crystal  space group  system  functional  remark  result
Cd3HgS2Te2  No. 156  (11-20)-oriented surface, 6.5 Å thin film  r²SCAN+D3(BJ)  doubtful: it includes the strain energy of another functional's geometry  surface energy 0.34 J/m²
ZrRhAs  No. 189  (10-10)-oriented surface, 11.5 Å thin film  PBEsol  doubtful: the cell's symmetry or starting geometry may have kept it from a lower structure  work function 3.56 eV
ScAl2Si2  No. 164  -  HSE06  -  density of states within about 0.4 eV of the Fermi level 0.273 states/eV per atom
Ti2CoIn  No. 12  (100)-oriented surface, 12.3 Å thin film  HSE06  -  work function 2.96 eV
TaSnS4  No. 12  two-dimensional structure, 3 monolayers  HSE06+D3(BJ)  doubtful  work function 5.75 eV
Hf2Ru6C  No. 225  (111)-oriented surface, 4.6 Å thin film  r2SCAN  -  surface energy 2.69 J/m²
ZrMoSe4  No. 8  two-dimensional structure, 1 monolayer  HSE06+D3(BJ)  -  calculated smallest direct gap 0.838 eV
β-SrHN  -  (001)-oriented surface, 11.1 Å thin film  vdW-DF-cx  doubtful: it includes the strain energy of another functional's geometry  surface energy 0.54 J/m²
GaAl2AsSb2  No. 156  substitutional Sn on the Al site (SnAl) (site 1 of 4), sublattice concentration 1/16  r2SCAN  -  substitution energy 1.22 eV
LaZnSn  No. 194  -  r2SCAN  -  lattice constant a 4.580 Å; lattice constant c 17.37 Å
HfNb2Te6  No. 12  two-dimensional structure, 1 monolayer  r²SCAN+rVV10  -  work function 4.89 eV
half-Heusler TiPtGe  No. 216  substitutional Ru on the Ti site (RuTi), sublattice concentration 1/8  PBEsol+DMFT  -  largest lasting moment of a d shell in the paramagnet 0.966 μB; largest instantaneous moment of a d shell 1.755 μB